Formula & Case & Method & Remark & Result \\
\hline
La2O3 (amorphous) & reaction La-O + H2 → La-H + H-O of one molecule with one La-O bond, for one representative 2.41 Å La–O bond, attacked La coordinated by 7 O, leaving O by 3 La, at 104° and 122° to the breaking bond & PBE0-D3(BJ) on r2SCAN+rVV10 geometries & a learned potential made the glass & theoretical Eg (Γ point, unreacted cell without the molecule) 5.51 eV; theoretical Γ–Γ gap of the periodic cell at the reactant-complex geometry 5.49 eV \\
Zn2SiO4 (amorphous) & reaction Si-O + HCl → Si-Cl + H-O of one molecule with one Si-O bond, scission of one typical 1.65 Å bond, first shell of attacked Si: 4 O, of departing O: 1 Si + 2 Zn, O-centered angles involving this bond 117° and 134° & PBE0-D3(BJ) on r2SCAN+rVV10 geometries & a learned potential made the glass; the molecule splits at another bond first; the attacked bond doesn't fully break & theoretical Γ–Γ gap of the periodic cell in the product configuration 4.81 eV \\
Na2Si2O5 (amorphous) & reaction Na-O + HF → Na-F + H-O of one molecule with one Na-O bond, at one 2.39 Å bond picked as typical, with the attacked Na bonded to 4 O, and the leaving O to 1 Si and 5 Na at angles of 80°, 81°, 105°, 117° and 155° to the bond & PBE0-D3(BJ) on r2SCAN+rVV10 geometries & a learned potential made the glass & theoretical Eg (Γ point, unreacted cell without the molecule) 6.20 eV \\
Al3O3N (amorphous) & reaction Al-O + HBr → Al-Br + H-O of one molecule with one Al-O bond, single bond of length 1.95 Å chosen for a low saddle-point energy, nearest neighbours 4 O and 1 N for the attacked Al and 3 Al for the leaving O, angles to the bond at the latter 109° and 138° & PBE0-D3(BJ) on r2SCAN+rVV10 geometries & a learned potential made the glass & theoretical Eg (Γ point, unreacted cell without the molecule) 5.35 eV \\